Simulation summary

Calculations on Hf2Ta4C5 [C2/m, #12] with DFT-HSE06 yield a density of states within about 0.4 eV of the Fermi energy of 0.231 states/eV per atom.

With DFT-PBEsol, we obtain for the point defect Ga_Ni in infinite-layer LaNiO2 (substitution level 1/8) a density of states within about 0.4 eV of the Fermi energy of 0.217 states/eV per atom, a spin polarization near the Fermi level of -17.58 %, a total magnetization of the cell of 1.262 μB and a max. atomic spin moment ms of 0.733 μB.